We ran PBE on the (001) surface of WMo [Imma] (17.8 Å film) and found that its work function is 4.7 eV. When the (10-11) facet of AuCu4 intermetallic [R-3m] (9.2 Å slab) is calculated with r2SCAN+rVV10, the work function is 4.8 eV. When the (100) facet of tantalum vanadium carbide (Ta5VC6) [C2/m] (13.2 Å slab) is calculated with r2SCAN, the work function is 3.5 eV. When Hf2CN(110) surface [P4/mmm] (6.8 Å slab) is calculated with PBEsol, the work function is 3.0 eV. Measurements on TaN (phase not stated) find a work function of 4.3 eV (film, approximate, gate metal). When WC-type TaN(11-20) surface (5.9 Å slab) is calculated with WC, the work function is 4.0 eV. We ran LDA on a slab cut parallel to the (001) plane of chromium boride (CrB) (thickness t ≈ 7 Å) (remark: doubtful) and found that its work function is 4.9 eV. When Mo2N (phase not stated) is measured, the work function is 5.33 eV. When the (11-20) facet of molybdenum nitride (Mo2N) [R-3m] (7.2 Å slab) is calculated with PBEsol, the work function is 4.2 eV. When the (11-20) surface of PdAgCuIn [P3m1] (7.6 Å film) is calculated with PW91, the work function is 4.2 eV. When the (001) facet of Ru2Ir intermetallic [C2/m] (18.7 Å slab) is calculated with PBE, the work function is 5.0 eV. When TiGeSi(110) surface [F222] (6.4 Å slab) is calculated with LDA, the work function is 4.8 eV. We ran BLYP on Si2C(010) surface [C222_1] (11.0 Å slab) (remark: doubtful: the cells may differ in a second way, such as a distortion that only some of them made, so their differences needn't come from the stated change) and found that its work function is 4.5 eV. When Si3CGe2(11-20) surface [P3m1] (5.4 Å slab) is calculated with PBE, the work function is 4.7 eV. When a (11-20) film of Ti (about 9 Å thick, with Nb for the outermost Ti) is calculated with PBEsol, the work function is 3.4 eV. When an atomically thin sheet of ordered PtSe1.5Te0.5 [P3m1] (2-layer-thick film) is calculated with PBE+D3(BJ) (remark: doubtful), the work function is 5.1 eV. We ran PBEsol on a (100) film of ZrTiSi2 (about 7 Å thick (on the ordered crystal's own axes), with W for the outermost Ti) and found that its work function is 4.1 eV. In the lab, VO2 (P21/c) shows a work function of 4.81 eV. When rutile VO2(001) surface (4.2 Å slab) is calculated with PBEsol, the work function is 4.8 eV. When marcasite-type RuSb2(100) surface [Pnnm] (15.0 Å slab) is calculated with HSE06 (remark: doubtful: the step to a band edge, which was taken from another method's bands, may not hold here), the work function is 4.8 eV. We ran LDA on a (001) film of Ti2Ag (about 12 Å thick, with Zr for the outermost Ti) and found that its work function is 4.4 eV. We ran PBE on the (100) facet of platinum palladium germanide (PtPdGe2) [Pmn2_1] (5.5 Å slab) and found that its work function is 4.5 eV. When a slab cut parallel to the (11-20) plane of PdAu intermetallic (slab thickness ca. 8 Å, Miller indices {110} in the underlying cubic lattice, Pt substitution at the outermost Pd positions) is calculated with RPBE, the work function is 5.0 eV. When the (010) facet of titanium nickel germanide (TiNiGe2) [Pmn2_1] (11.8 Å slab) is calculated with LDA, the work function is 4.0 eV. When HfSiSe(100) surface [P4/nmm] (8.9 Å slab) is calculated with r2SCAN, the work function is 4.7 eV. We ran PBE on the (010) facet of zirconium tungsten ruthenium silicide (Zr3WRu2Si3) [Amm2] (5.9 Å slab) and found that its work function is 4.0 eV. We ran PBEsol on the (110) facet of RuCoPtNi intermetallic [P4mm] (7.4 Å slab) and found that its work function is 5.2 eV.